Simulation summary

crystal, system, theory, remark, ionisation potential from the bulk valence band maximum at the higher-vacuum-level face [eV], bulk-based ionization potential (IP) of the surface with lower E_vac [eV]
"free-standing HfO₂ slab (parent phase: monoclinic P21/c, orientation: (001), cation layers: 6)", "26 Å² surface cell, 2 HF added to each of the top and bottom faces", r2SCAN+rVV10, the same calculation in HSE06 missed its lab check; sensitive to the arrangement of H; the k-mesh can miss a band edge, 7.92, 7.35